Calculations on Na on Hf's site in Hf [P63/mmc] with r2SCAN yield a magnetic moment of Na of 0 μB, a relaxation volume of 1.2 Å³ and a shortest Na-Hf distance of 3.16 Å.